{"compound": "CoPd2Ni", "space_group": "Pmm2", "system": "(110) face, 6.4 Å thick", "method": "DFT-PBEsol", "total magnetic moment per atom [μ_B/atom]": 0.8}
{"compound": "Fe3MnPtNi", "space_group": "P4mm", "method": "DFT-PBEsol", "remark": "doubtful", "total magnetic moment per atom [μ_B/atom]": 1.0}
{"compound": "tolbachite (CuCl2)", "system": "two-dimensional structure, 1-layer", "method": "DFT-PBE", "total magnetic moment per atom [μ_B/atom]": 0.3}
{"compound": "Sr3Zr2RuO9", "space_group": "P-3m1", "method": "DFT-PBE", "total magnetic moment per atom [μ_B/atom]": 0.1}